Simulation summary

crystal, symmetry, theory, CBM effective mass [m_0]
barium lanthanum osmium oxide (Ba2LaOsO6), C2/m, r2SCAN, 0.94
La3SnO6, R-3, r2SCAN, 4.40
VCu3SeS3, R3m, r2SCAN, 2.20
cesium lead sulfide (Cs6PbS4), P63mc, r²SCAN+rVV10, 2.90
potassium strontium rhodium oxide (KSr3RhO6), R-3c, r2SCAN, 9.40
aluminum chromium fluoride (AlCrF6), R-3, r²SCAN+U, 5.10
C9H13NO3S2, Pmn21, r²SCAN+rVV10, 2.60
NaSr2DyF8, I-4m2, r2SCAN, 0.55